First-principles data

| Crystal | Space group | Case | Method | Remark | IP [eV] |
|---|---|---|---|---|---|
| In5NP2As2 | Cm, No. 8 | (010) face, 8.2-Å-thick slab | DFT (PBEsol) | - | 5.1 |
| CsMgTlTe2 | C2/m | (010) surface, 7.0 Å film | hybrid DFT (HSE06) | - | 4.4 |
| Ag2SiS3 | Cmc21 | (100) surface, 5.7 Å film | HSE12s | - | 6.4 |
| Ga3Al2As5 | I-4m2 | (100) surface, 8.0 Å film | DFT (PBEsol) | - | 5.1 |
| Rb2NaRhF6 | Fm-3m | (110) surface, 9.0 Å film | DFT (PBEsol) | - | 4.9 |
| Gd2O3 | - | (0001)-oriented film, ca. 12 Å thick, outermost oxygen exchanged for selenium | HSEsol | - | 7.0 |
| TiCsSeS2 | P-1, No. 2 | (100) face, 10.8-Å-thick slab | AM05 | - | 4.7 |
| CaHOAt | C2/m, No. 12 | (010) face, 10.4-Å-thick slab | hybrid DFT (HSE06) | - | 6.1 |
| HfSrP2 | R3m, No. 160 | (11-20) face, 5.7-Å-thick slab | hybrid DFT (HSE06) | - | 3.8 |
| K5H3F2 | C2/m, No. 12 | (010) face, 5.8-Å-thick slab | hybrid DFT (HSE06) | - | 4.1 |
| InGa4P4As | R3m | (11-20) surface, 5.9 Å film | DFT (PBEsol) | - | 5.3 |
| AuAsTe4 | C2/m, No. 12 | (010) face, 6.3-Å-thick slab | BLYP | - | 4.6 |
| VNiO4 | C2/m, No. 12 | (001) face, 6.0-Å-thick slab | r2SCAN+rVV10 | - | 7.0 |
| NiTiGe half-Heusler | - | (110) face, 9.9-Å-thick slab | DFT (PBEsol) | - | 4.2 |
| WTe2 | - | Se replacing Te (SeTe) in a sheet, with 4.17% selenium | hybrid DFT (HSE06) | doubtful | 5.0 |
| RhKF6 | R-3m, No. 166 | (11-20) face, 7.5-Å-thick slab | hybrid DFT (HSE06) | doubtful: this k-mesh is coarse for a metal | 9.8 |